## Fe$_8$Os$_5$Ir$_3$Al$_{31}$ (Pmm2)
r2SCAN results
rigidity modulus: 127 GPa
tensile modulus: 308 GPa

## Ti$_2$PoO$_6$ (C2/c)
HSE06 results
computed E$_g$^dir: 3.31 eV
computed band gap in the presence of spin-orbit coupling: 2.57 eV
density ρ: 6.16 g cm⁻³
energy relative to competing phases: 14 meV atom⁻¹

## V$_2$Mo$_3$O$_{14}$ (P3)
r2SCAN+rVV10 results
computed VBM–CBM gap: 2.2 eV

## Lu$_2$HgS$_4$ (Fd-3m)
r2SCAN results
heat of formation: -1.7 eV per atom

## ordered Hg$_{0.5}$Zn$_{0.5}$Te (R3m)
HSE06 results
computed VBM–CBM gap: 0.8 eV

## K$_3$LiTe (P-6m2)
r2SCAN results
r2SCAN resistivity of a square wire of width 8 nm at 300 K: 34.4 μΩ·cm

## calcite-type gallium orthoborate, temperature: 300
r2SCAN results
lattice thermal conductivity along the most conductive direction at 300 K (BTE, r2SCAN): 17.49 W/m-K
κ$_L$ (avg., isotopically pure, 300 K, r2SCAN-BTE): 17.45 W/m-K
4ph scattering rate Γ$_{4ph}$ normalised by the total rate for heat-carrying modes at 300 K (BTE with r2SCAN force constants): 2.9 %
cutoff MFP giving half of the total lattice thermal conductivity at 300 K by the BTE with the r2SCAN meta-GGA: 38.9 nm
a-axis lattice thermal conductivity at 300 K (r2SCAN, phonon BTE): 16.91 W/m-K
b-axis κ$_l$ at T = 300 K obtained by solving the BTE with the r²SCAN functional: 16.91 W/m-K

## LaZn$_2$ (Imma)
r2SCAN results
density ρ: 6.75 g cm⁻³
energy relative to competing phases: -47 meV atom⁻¹
atomisation energy per atom: 2.69 eV per atom
N(E$_F$): 0.87 per eV per atom

## SrFe$_2$O$_4$ (Pnma), element: Sr
harmonic phonons in HSE06 (as a correction to r2SCAN's, with PBEsol+U's Born charges) results
HSE06 rms displacement of Sr along one axis at 0 K: 0.0366 Å
HSE06 rms displacement of Sr along one axis at 298 K: 0.069 Å

## CsV$_2$O$_5$ (P2$_1$/c), temperature: 300
Boltzmann equation in r2SCAN+U results
mean relative phonon linewidth at 300 K (r2SCAN+U): 8.5 %

## Hg$_3$V$_2$O$_6$ (P-1), (110) slab
r2SCAN results
E$_{surf}$: 0.3 J/m^2

## ZrF$_4$·3H$_2$O (P-1)
HSE06 results
computed E$_g$^dir: 7.71 eV

## copper antimony ditelluride (P3m1)
r2SCAN results
density ρ: 6.41 g cm⁻³
energy relative to competing phases: 34 meV atom⁻¹
atomisation energy per atom: 2.82 eV per atom

## KLuMg$_6$S$_8$ (Fm-3m)
r2SCAN results
heat of formation: -1.7 eV per atom

## InSbTe (Pnma)
HSE06 results
computed VBM–CBM gap: 1.1 eV

## corundum-type Mg$_4$Nb$_2$O$_9$
MPB, on r2SCAN with the gap of HSE06 results
minimum wavelength for anomalous GVD in a waveguide: 617 nm

## dicalcium stannate (Pmc2$_1$), (110) slab
r2SCAN results
E$_{surf}$: 1.4 J/m^2

## B1 hafnium(III) nitride
r2SCAN results
B$_0$: 284 GPa
experiment: bulk modulus = 306 GPa (rock salt, from single-crystal elastic constants)

## Hf$_2$TiO$_6$ (P4$_2$/mnm), temperature: 300
HSE06 results
κ$_L$ along the highest-κ$_L$ direction (BTE, HSE06, 300 K): 8.07 W/m-K
average lattice thermal conductivity without isotope scattering at 300 K from the Boltzmann transport equation using HSE06: 7.46 W/m-K
4ph share of the total scattering rate of heat-carrying phonons at 300 K (HSE06 phonon BTE): 11.3 %
κ-weighted median phonon MFP (HSE06, BTE, 300 K): 20.7 nm
HSE06 lattice thermal conductivity in the a direction at 300 K from the phonon BTE: 7.08 W/m-K
κ$_{lat}$ along the b axis at 300 K from the phonon Boltzmann equation in HSE06: 7.08 W/m-K

## Cs$_4$BaSr$_3$As$_4$O$_{12}$ (R3)
r2SCAN results
rigidity modulus: 11 GPa
tensile modulus: 30 GPa

## hafnium monosulfide (P6$_3$/mmc)
rev-vdW-DF2 results
mean atomic volume: 17 A^3/atom

## Li$_5$GaN$_4$ (I-4m2)
r2SCAN results
rigidity modulus: 59 GPa
tensile modulus: 145 GPa

## ScOs3C (Pm-3m)
Meep, on r2SCAN results
wire-grid extinction ratio (ER) at λ = 365 nm: 47.8 dB
transmission of the wire grid at 365 nm: 59 %

## ordered Ge$_{0.25}$Si$_{0.75}$ (I-42d)
DD-r2SCANH with spin-orbit coupling results
computed VBM–CBM gap: 1.1 eV

## BiScO3 (R-3), (0001) surface
r2SCAN results
E$_{surf}$: 0.1 J/m^2

## Cu2CdWO6 (Pbca)
r2SCAN+U results
rigidity modulus: 44 GPa
tensile modulus: 116 GPa

## Mn$_5$Ti$_3$Ge$_2$O$_{20}$ (P2/c)
r2SCAN+U results
remark: the magnetic order is undecided
magnetic moment per atom: 0.1 μ_B/atom

## Na$_5$Cd$_{12}$In$_{12}$ (I-43m)
r2SCAN results
chroma C*: 2
L*: 90
colour coordinate b*: -2
lowest of the three principal plasma energies: 3.25 eV
planar-surface α$_s$: 23 %
visible light transmittance of a film 10 nm thick: 14 %

## Ag$_6$Hg$_2$ZrTiNb$_6$O$_{24}$ (R3)
r2SCANh results
heat of formation: -2.1 eV per atom

## Sr$_3$SiO (Pnma)
DD-RSH-CAM with spin-orbit coupling results
computed DD-RSH-CAM minimum direct gap minus fundamental gap: 0.00 eV

## Li$_2$Pd$_2$H$_3$ (Cmmm)
isotropic Eliashberg theory in PBEsol results
isotropic Eliashberg T$_c$: 1.5 K

## ZnGaAlO$_4$ (Imma)
DD-r2SCANH with spin-orbit coupling results
computed VBM–CBM gap: 6.6 eV